{"compound": "rhombohedral Hf₂InN", "space_group": "#160", "method": "DFT-PBEsol", "θ_D from the mean sound velocity [K]": 360.6}